At the r²SCAN+rVV10 level, La3ZrAs4 [Cmmm, orthorhombic] shows a ratio of absorption cross-section to particle volume for a small sphere suspended in water at wavelengths of 400 to 700 nm of 12 μm²/μm³ and a ratio of absorption cross-section to particle volume for a small sphere suspended in water at wavelengths of 700 to 1350 nm of 4.3 μm²/μm³. According to r2SCAN, YMgAl3 [Cmcm, orthorhombic] has a ratio of absorption cross-section to particle volume for a small sphere suspended in water at wavelengths of 400 to 700 nm of 9.6 μm²/μm³ and a ratio of absorption cross-section to particle volume for a small sphere suspended in water at wavelengths of 700 to 1350 nm of 4.2 μm²/μm³. According to r2SCAN, La2RhCu3Sb4 [P-4m2, tetragonal] has a ratio of absorption cross-section to particle volume for a small sphere suspended in water at wavelengths of 400 to 700 nm of 17 μm²/μm³ and a ratio of absorption cross-section to particle volume for a small sphere suspended in water at wavelengths of 700 to 1350 nm of 5.7 μm²/μm³. According to r2SCAN, La2Al2Ge3 [C2/m, monoclinic] has a ratio of absorption cross-section to particle volume for a small sphere suspended in water at wavelengths of 400 to 700 nm of 10 μm²/μm³ and a ratio of absorption cross-section to particle volume for a small sphere suspended in water at wavelengths of 700 to 1350 nm of 4.7 μm²/μm³. At the r2SCAN level, Ca2Ni2Rh3B4 [Fmmm, orthorhombic] shows a ratio of absorption cross-section to particle volume for a small sphere suspended in water at wavelengths of 400 to 700 nm of 20 μm²/μm³ and a ratio of absorption cross-section to particle volume for a small sphere suspended in water at wavelengths of 700 to 1350 nm of 5.1 μm²/μm³. According to r2SCAN, In5Sn [C2/m] has a ratio of absorption cross-section to particle volume for a small sphere suspended in water at wavelengths of 400 to 700 nm of 4.7 μm²/μm³ and a ratio of absorption cross-section to particle volume for a small sphere suspended in water at wavelengths of 700 to 1350 nm of 1.8 μm²/μm³. According to r2SCAN, TaNb4Rh5 [P4/mmm, tetragonal] has a ratio of absorption cross-section to particle volume for a small sphere suspended in water at wavelengths of 400 to 700 nm of 10 μm²/μm³ and a ratio of absorption cross-section to particle volume for a small sphere suspended in water at wavelengths of 700 to 1350 nm of 5.2 μm²/μm³. According to r2SCAN, Sc2Mo [P4/nmm, tetragonal] has a ratio of absorption cross-section to particle volume for a small sphere suspended in water at wavelengths of 400 to 700 nm of 15 μm²/μm³ and a ratio of absorption cross-section to particle volume for a small sphere suspended in water at wavelengths of 700 to 1350 nm of 5.4 μm²/μm³. According to r2SCAN, Sr2Cu2Sn3 [Cmcm, orthorhombic] has a ratio of absorption cross-section to particle volume for a small sphere suspended in water at wavelengths of 400 to 700 nm of 15 μm²/μm³ and a ratio of absorption cross-section to particle volume for a small sphere suspended in water at wavelengths of 700 to 1350 nm of 7.1 μm²/μm³. According to r²SCAN+rVV10, Nb2Se3 [P3m1, trigonal] has a ratio of absorption cross-section to particle volume for a small sphere suspended in water at wavelengths of 400 to 700 nm of 9.6 μm²/μm³ and a ratio of absorption cross-section to particle volume for a small sphere suspended in water at wavelengths of 700 to 1350 nm of 7.0 μm²/μm³. According to r2SCAN, CePuAl4 [F-43m, cubic] has a ratio of absorption cross-section to particle volume for a small sphere suspended in water at wavelengths of 400 to 700 nm of 13 μm²/μm³ and a ratio of absorption cross-section to particle volume for a small sphere suspended in water at wavelengths of 700 to 1350 nm of 4.7 μm²/μm³. At the r2SCAN level, Y3Mg3IrPtCu [P-6, hexagonal] shows a ratio of absorption cross-section to particle volume for a small sphere suspended in water at wavelengths of 400 to 700 nm of 19 μm²/μm³ and a ratio of absorption cross-section to particle volume for a small sphere suspended in water at wavelengths of 700 to 1350 nm of 5.7 μm²/μm³.